Computed values

According to RPBE, interstitial B at the Σ3 (112)[1-10] symmetric tilt grain boundary in CsCl-type RuAl (1.15 solute atoms per nm²) (remark: not checked against measurements) has a segregation energy from the same sort of site in bulk RuAl (negative if bound) (most stable site) of -1.28 eV.